Simulation summary

HfO2:Ta,Al with a 3-fold V_O beside both dopants (Δμ(O) = −1 eV) / VASP (PBEsol, Makov-Payne) / thermal trap depth (1st electron): 1.09 eV / optical detrapping energy of the first captured electron: 2.24 eV / effective correlation energy U_eff: 0.0434 eV / E_B: 0.806 eV